First-principles data

| Crystal | Space group | Functional | c-axis hole effective mass [mₑ] | Hole eff. mass (b direction) [mₑ] |
|---|---|---|---|---|
| (O2)Mn2F9 | C2/c | r2SCAN+U+rVV10 | 41 | 50 |